We ran DFT (PBE) on NaLaTi₂O₆ (Amm2, No. 38) (+5.4% shear strain between [010] and [001]) and found that its mean NN distance is 2.028 Å, its shortest Ti–neighbor distance in the first coordination shell is 1.844 Å and its d_max from Ti to its first coordination shell is 2.188 Å.
We ran DFT (PBE) on PbNb₂O₆ (R3, No. 146) (+1% biaxial strain in the (0001) plane, other dimensions held) and found that its mean NN distance is 1.974 Å, its shortest O–neighbor distance in the first coordination shell is 1.819 Å and its d_max from O to its first coordination shell is 2.340 Å.
We ran DFT (PBE) on BaHg (Pm-3m, No. 221) (+2% biaxial strain in the (001) plane, other dimensions held) and found that its mean NN distance is 3.696 Å, its shortest Hg–neighbor distance in the first coordination shell is 3.696 Å and its d_max from Hg to its first coordination shell is 3.696 Å.
When InAlAsSb (Pmm2, No. 25) (+3% biaxial strain in the (100) plane, other dimensions held) is calculated with DFT (PBE), the mean NN distance is 2.690 Å, the shortest As–neighbor distance in the first coordination shell is 2.574 Å and the d_max from As to its first coordination shell is 2.747 Å.
We ran DFT (PBE) on a sheet of Zr₃S₂Se₄ (on the lattice of Sn3S2Se4) and found that its mean NN distance is 2.634 Å, its thickness between the outermost atoms is 3.183 Å and its mean distance d_avg of the 6 nearest atoms from the Zr site is 2.669 Å.
When CaMg₃ (I4/mmm, No. 139) (on the lattice of CaAg3) is calculated with r2SCAN meta-GGA, the mean NN distance is 3.033 Å and the mean distance d_avg of the 12 nearest atoms from the Mg site is 3.068 Å.
We ran DFT (PBEsol) on BaZrO₃ (Cmcm, No. 63) (on the lattice of SrZrO3) and found that its mean NN distance is 2.189 Å and its mean distance between the Ba site and its first-shell neighbors is 2.823 Å.
When ordered KCl₀.₅Br₀.₅ (R-3m, No. 166) (+3% uniaxial strain along [11-20], other dimensions held) is calculated with DFT (PBE), the mean NN distance is 3.232 Å, the shortest Br–neighbor distance in the first coordination shell is 3.316 Å and the d_max from Br to its first coordination shell is 3.356 Å.
When Ge3Si3N8 (P-6) (-3% uniaxial strain along [11-20], other dimensions held) is calculated with DFT (PBEsol), the mean NN distance is 1.750 Å, the shortest N–neighbor distance in the first coordination shell is 1.715 Å and the d_max from N to its first coordination shell is 1.841 Å.
We ran DFT (PBEsol) on Ge7Si9 (Pm) (+2.4% biaxial strain in the (010) plane, other dimensions held) and found that its mean NN distance is 2.416 Å, its shortest Ge–neighbor distance in the first coordination shell is 2.430 Å and its d_max from Ge to its first coordination shell is 2.513 Å.
When FeRhGe (P-62m) (+6.75% shear strain between [11-20] and [1-100]) is calculated with DFT (PBEsol), the mean NN distance is 2.441 Å, the shortest Ge–neighbor distance in the first coordination shell is 2.373 Å and the d_max from Ge to its first coordination shell is 2.692 Å.
We ran DFT (PBE) on ordered Mg₀.₅Zn₀.₅O (P-4m2, No. 115) (+1.5% biaxial strain in the (001) plane, other dimensions held) and found that its mean NN distance is 2.012 Å, its shortest Mg–neighbor distance in the first coordination shell is 2.006 Å and its d_max from Mg to its first coordination shell is 2.006 Å.
We ran DFT (PBEsol) on Cr3Si-type Mo₃Si (+3% shear strain between [110] and [001]) and found that its mean NN distance is 2.498 Å, its shortest Mo–neighbor distance in the first coordination shell is 2.432 Å and its d_max from Mo to its first coordination shell is 3.018 Å.
When InAlZnO₄ (R3m, No. 160) (+2% biaxial strain in the (0001) plane, other dimensions held) is calculated with DFT (PBE), the mean NN distance is 1.989 Å, the shortest Al–neighbor distance in the first coordination shell is 1.899 Å and the d_max from Al to its first coordination shell is 1.940 Å.
When ZrMoPBr (Pmm2) (on the lattice of ZrMoPI) is calculated with PBE+D3(BJ), the mean NN distance is 2.614 Å and the mean distance d_avg of the 4 nearest atoms from the Br site is 2.922 Å.
When Pt₃PdSiGe₃ (Pm, No. 6) (on the lattice of Pt3NiSiGe3) is calculated with DFT (PBEsol), the mean NN distance is 2.444 Å and the mean distance d_avg of the 10 nearest atoms from the Pd site is 2.682 Å.